| formula | symmetry | functional | hole effective mass mh* harmonically averaged over directions [m₀] |
|---|---|---|---|
| CaLi₂SiTe₄ | I4̄2m | TASK | 0.413 |